{"formula": "[Ru(C6H5O2)(H2O)4]²⁺ in aqueous solution", "case": "octahedral, doublet, ligand bound by 1 phenolic O and 1 phenolic OH, protonated at coordinated phenolic O; ligand, in any protonation state: catecholate", "xc": "B3LYP-D4/C-PCM with no outer waters", "bond length from Ru to the ligand's phenolic O [Å]": 1.931, "bond length from Ru to the ligand's phenolic OH [Å]": 2.095, "r_min(Ru–O_water) [Å]": 2.061, "maximum Ru–O(water) bond length [Å]": 2.106}
{"formula": "H-terminated 4H-SiC(000-1)", "case": "reaction Al(CH3)3(g) + H* → Al(CH3)2* + CH4(g) (exchange with a surface group; the two bonds swap partners) at a surface C atom, in-plane supercell area of 0.98 nm²", "xc": "RPBE//r2SCAN+rVV10", "remark": "not checked against measurements", "initial-state adsorption energy ΔE_ads (negative if energetically favourable) [eV]": 0.24, "E_rxn (non-interacting reactants to non-interacting products) [eV]": -0.09, "energy change on going from infinitely separated reactants to surface-bound products, before any desorb [eV]": -0.01, "desorption energy of the gas-phase product [eV]": -0.08}
{"formula": "initially bare AlN(10-10), after replacing 1.1 N per nm² by 3 Cl each", "case": "reaction N(surface) + 3/2 Cl2(g) → 3 Cl(surface) + 1/2 N2(g), 0.93 nm² cell", "xc": "RPBE//r2SCAN+rVV10", "remark": "not checked against measurements", "average reaction energy from zero to this coverage [eV]": -6.20}
{"formula": "bare CoSi2(111), ending in a Si-Co-Si trilayer", "case": "O atom (bonded to N, and to Si of the surface) of intact adsorbed N2O, coverage 0.91 per nm²", "xc": "PBEsol ΔSCF on r2SCAN+rVV10 geometries", "remark": "not checked against measurements; at best metastable, as a reacted form is lower", "O 1s BE shift (after adding the work function of the surface without adsorbates, reference: O attached to N in N2O vapor) [eV]": -5.08}
{"formula": "homogeneous gas reaction TaBr5 + CH3 → TaBr4 + CH3Br (abstraction route)", "xc": "PW6B95-D3(BJ)//ωB97X-D3(BJ)", "remark": "the same calculation in ωB97M-V missed its lab check on transition metals' reaction enthalpies; strong spin-orbit coupling is left out", "enthalpy change of the reaction at 298 K [kJ mol⁻¹]": -20.7}
{"formula": "[Sn(OH)2(H2O)](aq)", "case": "distorted trigonal pyramidal, singlet", "xc": "B3LYP-D4/C-PCM with no outer waters", "O–H bond length for the most positively charged H [Å]": 0.973, "zero-point vibrational energy [kJ mol⁻¹]": 127.3, "number of atoms directly bonded to the tin atom": 3}
{"formula": "pair of neutral Pd and Xe atoms in vacuum", "case": "lowest state found, impact parameter b = 0, vs. E_cm", "xc": "scalar-relativistic LDA", "remark": "not checked against measurements", "closest-approach distance at 1 eV [Å]": 2.009, "closest-approach distance at 3 eV [Å]": 1.897, "closest-approach distance at 10 eV [Å]": 1.706, "closest-approach distance at 30 eV [Å]": 1.485, "closest-approach distance at 100 eV [Å]": 1.221, "closest-approach distance at 300 eV [Å]": 0.982}
{"formula": "bare monoclinic HfO2(-111)", "case": "ordered monolayer of the amine C8H19N (R-NH2 → RNH2*, R = octyl)", "xc": "r2SCAN+rVV10 on rev-vdW-DF2 geometries", "remark": "not checked against measurements; a small difference, which magnifies errors", "differential reaction energy per molecule from 2.29 to 4.58 molecules/nm² (negative = favorable) [eV]": -1.4}
{"formula": "low-density amorphous structure of InGaZnO4 at 5.53 grams per cubic centimetre", "case": "O atom (bonded to 1 In, 1 Ga and 2 Zn; 3.19 Å from the defect) at an O vacancy (charge 0; the missing O was bonded to 2 In and 1 Ga; nearest metals Ga at 1.8 Å, In at 1.8 Å, In at 2.7 Å, Ga at 2.9 Å and Zn at 3.3 Å)", "xc": "HSE06 on r2SCAN geometries", "remark": "such values missed their lab check; a learned potential made the glass", "¹⁷O C_Q [MHz]": -4.31}
{"formula": "(110) facet of CsCl-type RuSi, Ru/Si-terminated, with adsorbed NO", "case": "in-plane cell area 0.97 nm²", "xc": "r2SCAN+rVV10//rev-vdW-DF2", "remark": "not checked against measurements", "average chemisorption or physisorption energy per adsorbate at 1.0 per nm², negative if bound [eV]": -1.92, "average chemisorption or physisorption energy per adsorbate at 4.1 per nm², negative if bound [eV]": -1.82, "average chemisorption or physisorption energy per adsorbate at 6.2 per nm², negative if bound [eV]": -1.75, "average chemisorption or physisorption energy per adsorbate at 8.2 per nm², negative if bound [eV]": -1.70, "average chemisorption or physisorption energy per adsorbate at 9.3 per nm², negative if bound [eV]": -1.63, "average chemisorption or physisorption energy per adsorbate at 10.3 per nm², negative if bound [eV]": -1.47}
{"formula": "α-cristobalite SiO2(101) with 4.9 Si-CH3 per nm²", "case": "band of the antisymmetric deformation of CH3 bonded to Si (16 modes per cell), in-plane cell area of 1.6 nm²", "xc": "rev-vdW-DF2", "remark": "such values missed their lab check in r2SCAN+rVV10", "harmonic freq. (intensity-weighted avg.) [cm⁻¹]": 1393}
{"formula": "In-Ga-Zn oxide (amorphous, 1:2:1 metal atomic ratio)", "case": "O atom (bonded to 1 In, 1 Ga and 1 Zn; 2.97 Å from the defect) at an O vacancy holding one H (charge +1; as H on metal; the missing O was bonded to 1 Ga and 3 Zn; nearest metals Zn at 1.7 Å, Zn at 1.9 Å, Zn at 2.1 Å, Ga at 2.7 Å and In at 3.5 Å)", "xc": "LAK on r2SCAN geometries", "remark": "such values missed their lab check; a learned potential made the glass", "¹⁷O C_Q [MHz]": 4.83}
{"formula": "wurtzite AlN doped with 8.33% Gd on the cation sites", "case": "(0001) film, +1% biaxial strain, Al44Gd4N48 SQS cell, homogeneous polarization switching via the h-BN-like structure", "xc": "r2SCAN+rVV10", "remark": "4f levels left out", "cell volume per cation at the saddle point [Å³]": 19.95, "c/a at the transition state": 1.406, "calculated VBM–CBM gap (at the transition state) [eV]": 2.87}
{"formula": "bare p(2×2)-reconstructed Ge(100) surface (buckled dimers)", "case": "etch step COF2(g) → COF (on 1 Ge) + F (on 1 Ge) (COF2 breaking its C-F bond), simulation cell of 1.28 nm²", "xc": "transition-state theory on RPBE//r2SCAN+rVV10", "remark": "not checked against measurements", "log10 of the reaction rate per free site in s⁻¹ from the gas phase at 1 Torr and 25 °C": -7.8, "log10 of the reaction rate per free site in s⁻¹ from the gas phase at 1 Torr and 250 °C": -4.4, "log10 of the reaction rate per free site in s⁻¹ from the gas phase at 1 Torr and 600 °C": -2.3}
{"formula": "clean Ru(0001)", "case": "reaction HfCl4 → HfCl3* + Cl* at a full inhibitor layer of CF3COOH (bound by CF3COOH → C2O2F3* + ½ H2; 6.3 per nm²), A = 1.57 nm² per cell", "xc": "optB88-vdW//r2SCAN+rVV10", "remark": "not checked against measurements; the inhibitors move aside, over an unknown barrier", "TS energy relative to separated reactants [eV]": 2.00, "E_TS − E_IS, with the adsorbed state as initial state (IS) [eV]": 2.45, "change in transition-state energy on inhibition, inhibited minus uninhibited, most favourable site on each surface [eV]": 4.24, "E(adsorbed products) − E(separated reactants) [eV]": -0.45}
{"formula": "heavily molybdenum-doped ZnO (P63mc, 6.25% of the zinc replaced, 2.6×10²¹ dopant atoms/cm³)", "case": "periodic neutral impurities, r2SCAN lattice of the undoped host, spin-orbit coupling neglected", "xc": "TASK on r2SCAN geometries", "remark": "not checked against measurements; dopant states pin the Fermi level, so the carrier count is an estimate", "calculated mean energy of the majority-spin Mo d level in the gap (above the valence band edge) [eV]": 1.79, "calculated bottom of the majority-spin Mo d level in the gap (above the valence band edge) [eV]": 1.70, "calculated top of the majority-spin Mo d level in the gap (above the valence band edge) [eV]": 1.90, "filling of the majority-spin Mo d level in the gap [%]": 100, "share on Mo of the majority-spin Mo d level in the gap [%]": 75}
{"formula": "gaseous MgCp2⁺", "case": "doublet, cation of: bis(cyclopentadienyl)magnesium", "xc": "ωB97X-D3(BJ)", "zero-point vibrational energy [eV]": 4.516}
{"formula": "SiH3N(CH3)2(ads) → SiH2N(CH3)2(ads) + H(ads) on Ni-terminated δ-Ni2Si(100) (axes b < a < c)", "xc": "optB88-vdW//rev-vdW-DF2", "remark": "not checked against measurements", "reaction energy for separately adsorbed reactants and products [eV]": -0.29}
{"formula": "gas-phase DEA reaction Si(O)H + e⁻ → SiH⁻ + O", "xc": "r2SCAN-D4//ωB97X-D3(BJ)", "remark": "not checked against measurements", "thermodynamic energy threshold E_thr at 0 K [eV]": 4.77}
{"formula": "clean Pt(111)", "case": "reaction [C2H5O]* + Ru(tmm)(CO)3 → [C2H5O]Ru(tmm)(CO)2* + CO (Ru(tmm)(CO)3 = tricarbonyl(trimethylenemethane)ruthenium) at a full inhibitor layer of ethanol (bound by EtOH → C2H5O* + ½ H2; 4.2 per nm²), less one molecule per cell,, A = 1.67 nm² per cell", "xc": "r2SCAN+rVV10", "remark": "not checked against measurements", "TS energy relative to separated reactants [eV]": 0.93, "E_TS − E_IS, with the adsorbed state as initial state (IS) [eV]": 1.71, "E(adsorbed products) − E(separated reactants) [eV]": 0.51, "reaction energy to the fully separated products, referenced to the separated reactants [eV]": 0.67}
{"formula": "the reaction Rh(Me-amd)* + H* → Rh* + HMe-amd* on Rh(111)", "case": "HMe-amd: N,N'-dimethylacetamidine, Me-amd: N,N'-dimethylacetamidinate", "xc": "RPBE//rev-vdW-DF2", "remark": "this method puts whole depositions too far uphill", "reaction energy for separately adsorbed reactants and products [eV]": 0.21}
{"formula": "F-doped silicon oxide (SiOF) with 7 at.% F (amorphous Si36F8O68 model)", "case": "reaction Si-F + HF → Si-F + HF of one molecule with one Si-F bond, for one representative 1.58 Å bond, attacked Si with Si–F 1.58 Å and Si–O 1.60, 1.60 and 1.61 Å, leaving F bonded to 1 Si", "xc": "transition-state theory on r2SCAN+rVV10", "remark": "not checked against measurements; the glass is a bond-switching model; no tunnelling or back reaction", "log₁₀(k_0/s⁻¹) at 900 °C, with the zero-point term absorbed into the prefactor k_0": 12.5}
{"formula": "amorphous TiO2 with 4.1 OH per 100 Å² of surface", "case": "reaction C5H13O3Si* + H* → C5H14O3Si at a full inhibitor layer of trimethoxy(propyl)silane (bound by Si(nPr)(OMe)3 + H* → SiC5H13O2* + CH4O; 2.0 per nm²), A = 1.46 nm² per cell", "xc": "transition-state theory on rev-vdW-DF2//r2SCAN+rVV10", "remark": "r2SCAN+rVV10 missed its lab check on layers' densities and losses; one patch of a glass that a learned potential made; with estimated vibrations", "Arrhenius activation energy of the forward reaction at 250 °C [eV]": 0.66, "log10 of the forward rate constant in s⁻¹ at 250 °C": 6.8, "−k_B d ln k_des/d(1/T) of the gaseous product at 250 °C [eV]": 1.54, "log10 of the desorption rate constant of the gaseous product in s⁻¹ at 250 °C": 5.4}
{"formula": "pair of neutral P and Ga atoms in vacuum", "case": "in the lowest electronic state located", "xc": "scalar-relativistic r2SCAN", "E(next) − E(lowest) for the electron configurations found at R = 0.4 Å [eV]": 0.23, "E(next) − E(lowest) for the electron configurations found at R = 0.45 Å [eV]": 0.12, "E(next) − E(lowest) for the electron configurations found at R = 1.6 Å [eV]": 0.85, "E(next) − E(lowest) for the electron configurations found at R = 1.8 Å [eV]": 0.02, "E(next) − E(lowest) for the electron configurations found at R = 2 Å [eV]": 0.64}